Calculated properties

1. Si in No. 206, +1.5% uniaxial deformation along [001]: MACE-MPA-0 (machine-learned potential) (remark: without LO-TO splitting) maximum zone-center phonon frequency (no LO-TO splitting) 317 1/cm; vs experimental value: unstrained Si (Fd-3m): highest zone-centre phonon 523 cm⁻¹ (298 K, Raman scattering)
2. ordered TiS0.4Se1.2Te0.4 in No. 156, +1% equibiaxial strain in (0001): hybrid DFT (HSE06) electronic DOS in a window of about ±0.4 eV centered on the Fermi energy 0.252 states/eV per atom
3. BAlN2 in No. 160: mBJ harmonic mean of the directional hole effective masses 0.881 m_e
4. ordered CdSe0.5Te0.5 in No. 156: DFT (LDA) atomic volume 30.5 Å3/atom
5. α-PbO2-type GeO2, shear strain of +1.5% between the [010] and [100] directions: r2SCAN+D3(BJ)-ATM static relative permittivity 12.9; vs experimental value: unstrained GeO2 (phase not stated): static permittivity 7.44 (in the basal plane, 298 K, infrared)
6. Zr2CTe in No. 194: r2SCAN+SOC E_form -1.08 eV atom⁻¹
7. TeCl3 in No. 8, pressure: 6 GPa: rVV10 (remark: without LO-TO splitting) maximum zone-center phonon frequency (no LO-TO splitting) 314 1/cm
8. Ca3ZnN2O in P4/mmm: WC (remark: doubtful: it includes the strain energy of another functional's geometry) E_form -1.41 eV atom⁻¹
9. WCo in No. 51, +1.5% biaxial (001) strain at constant perpendicular cell length: DFT (PBEsol) (remark: without LO-TO splitting) maximum zone-center phonon frequency (no LO-TO splitting) 256 1/cm
10. Cu2GaScS4 in I-42m: DFT (PBEsol) electron band mass 0.84 m_e
11. NbNi5 in No. 65: DFT (PBEsol) bulk modulus B0 230 GPa
12. Fe3PbSb2 in No. 187: PBEsol+DMFT maximum dynamically screened moment of a d shell in the paramagnetic state 1.945 μB, largest instantaneous d-electron local moment 2.394 μB, QP mass enhancement 4.825
13. HfSi5C6 in No. 146, -1.5% equibiaxial strain in (0001): CHGNet 0.3.0 (machine-learned potential) total energy per atom referenced to zero strain 5.222 meV atom⁻¹, average in-plane normal stress (+ tensile, − compressive) -5.118 GPa
14. AuCd-type MoIr, -2% equibiaxial strain in (001): MACE-MPA-0 (machine-learned potential) (remark: without LO-TO splitting) maximum zone-center phonon frequency (no LO-TO splitting) 231 1/cm
15. Ti4AuAsN2 in No. 187: DFT (r2SCAN) cell parameter a 3.104 angstrom, c-axis length 12.55 angstrom, crystal density 7.791 g/cc, average nearest-neighbor distance 2.254 angstrom
16. MoNb2N3 in No. 194: DFT (LDA) electronic DOS in a window of about ±0.4 eV centered on the Fermi energy 0.358 states/eV per atom
17. YSc2AlN4 in No. 166, pressure: 3 GPa: PET-OMat-S (machine-learned potential) (remark: without LO-TO splitting) maximum zone-center phonon frequency (no LO-TO splitting) 657 1/cm
18. AgHg2BSe4 in No. 82, +1.6% equibiaxial strain in (001): hybrid DFT (HSE06) atomic volume 24.4 Å3/atom
19. Ti2IrSi2 in No. 127: DFT (PBEsol) bulk modulus B0 195 GPa
20. LuCaPO in No. 166: DFT (r2SCAN) harmonic mean of the directional hole effective masses 2.010 m_e
21. GaAlNP in No. 156: DFT (PBEsol) bulk modulus B0 110 GPa
22. AlBAs2 in R3m: PET-MAD-S 1.6+D3(BJ) (machine-learned potential) mean κ_lat (T = 300 K) 83.22 W/mK, 300 K lattice thermal conductivity (LTC) transverse to the c axis 81.56 W/mK, κL,c(300 K) 86.53 W/mK, isotropic average of the lattice thermal conductivity tensor at 300 K in the absence of isotopic disorder 84.09 W/mK
23. ordered In0.4Ga0.6As0.2Sb0.8 in No. 160: PET-OMat-S+D3(BJ) (machine-learned potential) E_form -0.08 eV atom⁻¹
24. C15 TiCo2 in No. 227, +1% equibiaxial strain in (110): MEAM (force field) wavenumber of the lowest-lying optical phonon at the Brillouin zone centre (negative if imaginary) 90.88 1/cm